Computed values

With transition-state theory on RPBE, we obtain for a single Ag adatom on Co(0001) under 1.5% of biaxial tension (remark: not checked against measurements; only a scale, as the barrier is under 3 kT) a jump rate per path along the easiest diffusion direction at 25 °C of 2.2e+11 s⁻¹, a jump rate per path along the easiest diffusion direction at 100 °C of 2.9e+11 s⁻¹, a jump rate per path along the easiest diffusion direction at 250 °C of 4.1e+11 s⁻¹ and a jump rate per path along the easiest diffusion direction at 400 °C of 4.9e+11 s⁻¹.
Calculations on gaseous Y(OAc)3⁺ (doublet, cation of: tris(acetato)yttrium) with ωB97X-D3(BJ) yield a charge on the Y atom from Hirshfeld population analysis (HPA) of 0.94 e, a least positive Hirshfeld charge on one acetato ligand of -0.19 e, a most positive Hirshfeld charge on one acetato ligand of 0.41 e, a Hirshfeld spin on Y of 0.00, a lowest Hirshfeld spin population on one acetato ligand of 0.00 and a highest Hirshfeld spin population on one acetato ligand of 1.
With ωB97M-V//ωB97X-D3(BJ), we obtain for an intermediate of the gas-phase oxidative addition NbHCp2 + SiH4 → NbH2(SiH3)Cp2 (triplet spin state, new bonds formed and old bonds not yet broken) (remark: not checked against measurements) a ΔH_298 with respect to the isolated reactants of 73.0 kJ/mol.
With r2SCAN on HSE06 geometries, we obtain for Ga on Ge's site next to a vacancy of O in rutile GeO2 (P42/mnm) (charge 0, spin 1/2, about Cs symmetry, nucleus: Ge with 5 O at 1.79 to 1.85 Å, 3.63 Å from the atom with the most spin) (remark: this charge is never the stable one) a ⁷³Ge quadrupolar coupling constant of -21.7 MHz and an integrated spin magnetization in the atom's Voronoi volume of 0.063 electrons.